Compound & Space group & Case & Theory & net Bader charge [e] & Closest N-B contact [Å] \\
\hline
(110)-oriented BN surface & F-43m, no. 216 & 19.1 Å slab, cut between atomic planes 1.28 Å apart, with B and N outermost on both sides, reconstructed in a cell of 2.55 × 7.22 Å, for the outermost N atom & r2SCAN & -2.26 & 1.456 \\